ωB97M-V//r2SCAN+rVV10 predicts that the reaction Al(dmae)2* + F* → AlF(dmae)2(g) (dmae = 2-dimethylaminoethoxide) at the added Al atom (originally bonded to 5 F) on α-AlF3(01-12) with one added AlF3 unit (1.92 nm² cell) (remark: not checked against measurements) has an E_des of the etch product of 4.04 eV. r2SCAN molecular dynamics gives the recoil ejection of AlCl from the surface of reconstructed a-Al₂O₃ surface with OH, where Cl has displaced OH at 5.4 per square nanometre (kick along the outward normal to the group fragment of 1 Al and 1 Cl as a whole with ligands that it shared with its neighbours, which has 3 Al-O and 1 Cl-Al bonds to the surface and whose Al lies 3.80 Å below the highest atom, 1.11 nm² cell at 0 K, one trajectory after a recoil of 28.84 eV) (remark: a learned potential made the glass) a magnetic moment within the fragment of 1 Al and 1 Cl's atomic spheres (at 47.98 fs) of 0.52 μB, a magnetic moment within the fragment of 1 Al and 1 Cl's atomic spheres (at 56.17 fs) of 0.52 μB, a magnetic moment within the fragment of 1 Al and 1 Cl's atomic spheres (at 64.92 fs) of 0.47 μB, a magnetic moment within the fragment of 1 Al and 1 Cl's atomic spheres (at 73.92 fs) of 0.40 μB, a magnetic moment within the fragment of 1 Al and 1 Cl's atomic spheres (at 84.36 fs) of 0.31 μB and a magnetic moment within the fragment of 1 Al and 1 Cl's atomic spheres (at 94.08 fs) of 0.23 μB.